According to r2SCAN+rVV10, Si(OEt)4 adsorbed on θ-TaN(0001), with a full layer of NH in the places of the next N (coverage 1.12 per nm², intact) (remark: not checked against measurements; an idealized termination) has an adsorption energy (negative if bound) of -0.96 eV.
According to r2SCAN+rVV10, ZnEt2 adsorbed on AlN(0001), with three F for every four top Al atoms (coverage 1.00 per nm², intact) (remark: not checked against measurements; the slab has an unscreened polarization field; at best metastable, as a reacted form is lower in r2SCAN+rVV10; a bond of the surface opens) has an adsorption energy (negative if bound) of -2.56 eV.
According to rev-vdW-DF2, adsorbed CH3 on Al-terminated Al3Ta(110) carrying 9.3 pre-adsorbed C per nm² (1.4 nm² cell) (remark: this method missed its lab check on clean surfaces; the surface itself rearranges; the layer rearranges into a lower form than its reference; the layer has a lower arrangement that the search missed; the search may have missed a lower arrangement of the layer; may include a further rebuilding of the surface) has an adsorption energy (negative if bound) of -2.69 eV.
At the vdW-DF2 level, enol acetylacetone adsorbed on clean Au(111) (coverage 0.86 per nm², intact) (remark: the same calculation in r2SCAN+rVV10 missed its lab check; the real surface's reconstruction is left out) shows an adsorption energy (negative if bound) of -0.58 eV.
At the optB88-vdW//rev-vdW-DF2 level, SiH(CH3)3 adsorbed on Mo(110) already carrying 7.1 CH3 adsorbates per square nanometre (1.12 nm² cell) (remark: the same calculation in rev-vdW-DF2 missed its lab check on clean surfaces) shows an adsorption energy (negative if bound) of -0.45 eV.
At the rev-vdW-DF2//r2SCAN+rVV10 level, SiH3(NMe2) adsorbed on bare diamond(100), with symmetric dimers (2×1) (coverage 0.99 per nm², intact) (remark: the same calculation in r2SCAN+rVV10 missed its lab check; at best metastable, as a reacted form is lower in r2SCAN+rVV10) shows an adsorption energy (negative if bound) of -0.54 eV.
According to RPBE//rev-vdW-DF2, SiCl2 on Si-terminated tetragonal WSi2(112) in the presence of preadsorbed nitrogen (4.8 × 10¹⁴ atoms/cm²) (1.24 nm² cell) (remark: the same calculation in rev-vdW-DF2 missed its lab check on clean surfaces; the surface itself rearranges; the layer has a lower arrangement that the search missed) has an adsorption energy (negative if bound) of -1.38 eV and a change in adsorption energy from the clean surface (positive if weaker) of 0.10 eV.
At the rev-vdW-DF2 level, acetylacetone (enol) adsorbed on bare tetragonal W2N(001), of the β-Mo2N type (coverage 0.68 per nm², intact) (remark: the same calculation in r2SCAN+rVV10 missed its lab check; the surface is metastable, as it has a lower form) shows an adsorption energy (negative if bound) of -3.38 eV.
According to rev-vdW-DF2//r2SCAN+rVV10, SiH2Cl2/β-Si3N4(10-10) (clean surface) (coverage 0.76 per nm², intact) (remark: not checked against measurements; at best metastable, as a reacted form is lower in r2SCAN+rVV10) has an adsorption energy (negative if bound) of -1.01 eV.
At the HSE06-D3//r2SCAN+rVV10 level, ZnEt2 adsorbed on fluorinated wurtzite ZnO(0001), with 5.6 bridging F per nm² (coverage 0.92 per nm², intact) (remark: not checked against measurements; the slab has an unscreened polarization field; a bond of the surface opens) shows an adsorption energy (negative if bound) of -1.65 eV.
At the RPBE-D3//r2SCAN+rVV10 level, iPrOH adsorbed on aminated monoclinic HfO2(001), with 3.8 bridging NH2 and 3.8 bridging OH per nm² (coverage 0.95 per nm², intact) (remark: not checked against measurements; the surface is metastable, as it has a lower form) shows an adsorption energy (negative if bound) of -0.88 eV.
At the r2SCAN+rVV10//rev-vdW-DF2 level, RuF5 adsorbed on Ru/Si-terminated CsCl-type RuSi(110) precovered with 16.5 Ru per nm² (0.97 nm² cell) (remark: the same calculation in rev-vdW-DF2 missed its lab check on clean surfaces; the program warned about an electronic state; it may split as it lands) shows an adsorption energy (negative if bound) of -5.87 eV.
At the RPBE//rev-vdW-DF2 level, adsorbed SiH2Cl2 on Si-terminated TaSi2(10-12) carrying 15.7 pre-adsorbed F per nm² (1.53 nm² cell) (remark: the same calculation in rev-vdW-DF2 missed its lab check on clean surfaces; the surface itself rearranges; the layer rearranges into a lower form than its reference; it may split as it lands; the search may have missed a lower arrangement of the layer; may include a further rebuilding of the surface) shows an adsorption energy (negative if bound) of 0.17 eV.
At the optB88-vdW//rev-vdW-DF2 level, the AlH(CH3)2/NiAl(110) adsorption system (Al/Ni-terminated, 5.3 CH3/nm² preadsorbed) (0.94 nm² cell) (remark: the same calculation in rev-vdW-DF2 missed its lab check on clean surfaces) shows an adsorption energy (negative if bound) of -1.94 eV and a change in adsorption energy from the clean surface (positive if weaker) of -0.22 eV.
According to rev-vdW-DF2, ZrCp(NMe2)3 adsorbed on bare NiSi(010), in the setting Pnma, whose b is the shortest axis (coverage 0.44 per nm², intact) (remark: not checked against measurements; partly dissociated, with a bond stretched by over 18%; the thin slab distorts; the surface is metastable, as it has a lower form) has an adsorption energy (negative if bound) of -2.49 eV.
According to rev-vdW-DF2, SiH2I2 adsorbate on delta-Ni2Si(100) indexed with b < a < c, Ni termination, precovered with CH2CHCH2 at 2.9 nm⁻² (1.05 nm² cell) (remark: this method missed its lab check on clean surfaces; the layer rearranges into a higher form than its reference, and a lower one may exist; it may split as it lands) has an adsorption energy (negative if bound) of -1.41 eV.
According to RPBE//rev-vdW-DF2, atomic Cl adsorbed on Al/Rh-terminated RhAl(110) precovered with 4.9 AlCl per nm² (1.01 nm² cell) (remark: the same calculation in rev-vdW-DF2 missed its lab check on clean surfaces; an adsorbed state may be short-lived) has an adsorption energy (negative if bound) of -2.61 eV and a change in adsorption energy from the clean surface (positive if weaker) of 0.39 eV.
According to RPBE//rev-vdW-DF2, TiCl4 adsorbed on Al-terminated γ-TiAl(110) precovered with 3.7 CH3CH(CH2)CH3 per nm² (1.37 nm² cell) (remark: the same calculation in rev-vdW-DF2 missed its lab check on clean surfaces; the layer rearranges into a higher form than its reference, and a lower one may exist; may include a further rebuilding of the surface) has an adsorption energy (negative if bound) of 1.73 eV and a change in adsorption energy from the clean surface (positive if weaker) of 3.00 eV.
At the r2SCAN+rVV10 level, MoO2Cl2/F-covered GaN(0001), 3 F per 4 top Ga (coverage 0.95 per nm², intact) (remark: not checked against measurements; the slab has an unscreened polarization field; a bond of the surface opens) shows an adsorption energy (negative if bound) of -2.23 eV.
According to rev-vdW-DF2//r2SCAN+rVV10, BCl3/H:4H-SiC(000-1), with each top-layer C bonded to a single H (coverage 1.02 per nm², intact) (remark: not checked against measurements) has an adsorption energy (negative if bound) of -0.31 eV.
At the RPBE-D3//r2SCAN+rVV10 level, XeF2 on the clean bixbyite In2O3(111) surface (coverage 0.56 per nm², intact) (remark: not checked against measurements; at best metastable, as a reacted form is lower in r2SCAN+rVV10) shows an adsorption energy (negative if bound) of -0.66 eV.
At the RPBE-D3//r2SCAN+rVV10 level, adsorption of NH2 on GaAs(100)-(2×2) with As–As dimers, each bonded to one H (coverage 0.78 per nm², intact) (remark: not checked against measurements; a self-trapped state could be lower; the gap nearly closes, so it's sensitive to the cell and method; at best metastable, as a reacted form is lower in r2SCAN+rVV10) shows an adsorption energy (negative if bound) of -1.18 eV.
At the rev-vdW-DF2 level, the I adatom on Al/Ir-terminated IrAl(110) at an initial Cl coverage of 7.8 nm⁻² (1.02 nm² cell) (remark: this method missed its lab check on clean surfaces; the layer rearranges into a higher form than its reference, and a lower one may exist) shows an adsorption energy (negative if bound) of -1.37 eV and a change in adsorption energy from the clean surface (positive if weaker) of 1.56 eV.
According to optB88-vdW//rev-vdW-DF2, HCOOH adsorbed on Ru(0001) precovered with 2.9 CH2CHCH2 per nm² (1.02 nm² cell) (remark: the same calculation in rev-vdW-DF2 missed its lab check on clean surfaces) has an adsorption energy (negative if bound) of -0.90 eV and a change in adsorption energy from the clean surface (positive if weaker) of -0.04 eV.
According to RPBE//rev-vdW-DF2, N2 on aluminum-terminated D0₂₃-structured ZrAl3(110) (remark: the same calculation in rev-vdW-DF2 missed its lab check) has an adsorption energy (negative if bound) of 0.07 eV and a formation energy (against NH3(g) and H2(g)) of 1.68 eV.
At the r2SCAN+rVV10//rev-vdW-DF2 level, adsorbed SiH2I2 on Si-terminated NiSi2(111) carrying 6.1 pre-adsorbed I per nm² (1.15 nm² cell) (remark: the same calculation in rev-vdW-DF2 missed its lab check on clean surfaces) shows an adsorption energy (negative if bound) of -0.64 eV and a change in adsorption energy from the clean surface (positive if weaker) of -0.09 eV.
According to ωB97M-V//r2SCAN+rVV10, WCl5 adsorption on fluorinated β-Ga2O3(010) (2.9 F_t and 8.7 F_br per nm²) (coverage 0.73 per nm², intact) (remark: not checked against measurements; the surface is metastable, as it has a lower form; at best metastable, as a reacted form is lower in r2SCAN+rVV10; a bond of the surface opens) has an adsorption energy (negative if bound) of -2.35 eV.
At the rev-vdW-DF2 level, Rh(C2H4)2(acac) on Rh(111) with 7.6 O atoms nm⁻² preadsorbed (1.57 nm² cell, acac: acetylacetonate) (remark: this method missed its lab check on clean surfaces; the layer has a lower arrangement that the search missed) shows an adsorption energy (negative if bound) of -1.57 eV.
According to optB88-vdW//rev-vdW-DF2, adsorbed SiHCl3 on Si-terminated Mo3Si(110) carrying 8.9 pre-adsorbed Cl per nm² (1.35 nm² cell) (remark: the same calculation in rev-vdW-DF2 missed its lab check on clean surfaces) has an adsorption energy (negative if bound) of -0.38 eV.
According to optB88-vdW//rev-vdW-DF2, cyclo[CH(SiI3)CHCHCHCH]/tetragonal MoSi2(110), Mo/Si termination (remark: the same calculation in rev-vdW-DF2 missed its lab check; some starts fell apart, so it may be short-lived) has an adsorption energy (negative if bound) of -3.03 eV and a formation energy (against HI(g), SiH4(g), CH4(g) and H2(g)) of 0.68 eV.
According to r2SCAN+rVV10//rev-vdW-DF2, AlH2(CH3) on the mixed aluminum/ruthenium-terminated RuAl (110) surface (remark: the same calculation in rev-vdW-DF2 missed its lab check; a bond is so stretched that an adsorbate may be little more than its pieces; the slab's lower magnetic state isn't used) has an adsorption energy (negative if bound) of -4.42 eV and a formation energy (against Al(s), CH4(g) and H2(g)) of -2.67 eV.
At the HSE06-D3//r2SCAN+rVV10 level, SrO-terminated tetragonal SrTiO3(001), hydroxylated with 3.3 two-Sr-bridging OH and 3.3 lattice OH per nm², with CO adsorbed (coverage 0.83 per nm², intact) (remark: not checked against measurements; the real surface's reconstruction is left out; the surface is metastable, as it has a lower form; a bond of the surface opens) shows an adsorption energy (negative if bound) of -0.28 eV.